Simulation summary

SrNH [Pnma, no. 62], n-type carriers by HSE06 with spin–orbit coupling => thermoelectric power at 300 K and a carrier density of 1e+18 cm⁻³ -527 μV K⁻¹, thermoelectric power at 300 K and a carrier density of 1e+19 cm⁻³ -331 μV K⁻¹, thermoelectric power at 300 K and a carrier density of 1e+20 cm⁻³ -151 μV K⁻¹, thermoelectric power at 300 K and a carrier density of 1e+21 cm⁻³ -43 μV K⁻¹